At the rev-vdW-DF2 level, ClIS8Ta2 in C2, monoclinic shows an average distance from the S site to its first coordination shell of 2.474 Å.
At the r²SCAN level, Bi4S4Sn in C2/m, monoclinic shows an average distance from the S site to its first coordination shell of 2.923 Å.
At the PBEsol level, BaCuMnS3 in P21/m, monoclinic shows an average distance from the S site to its first coordination shell of 2.413 Å.
At the HSE06 level, Bi3S3Sb in P21/m, monoclinic shows an average distance from the S site to its first coordination shell of 2.894 Å.